Mn3BiI3 [Pm] by PET-OMat-S (machine-learned potential) (remark: not the ground state) => shear modulus (VRH average) 4.45 GPa, polycrystalline Young's modulus (Hill) 12.07 GPa, Poisson's ratio (Voigt–Reuss–Hill average) 0.357, longitudinal sound speed in the polycrystalline material 2.087 km/s, vt (polycrystal) 0.986 km/s, θD^el 97.29 K